DFT results

At the r2SCAN+rVV10 level, LaPdSb [P63mc] shows a solar absorptance αs (opaque) of 51 %, a daylight transmittance of a 10 nm film of 30 %, a width of the photon-energy range with hyperbolic dispersion of 0.00 eV and a mean imaginary part of the interband dielectric function from 800 to 2500 nm of 9.9.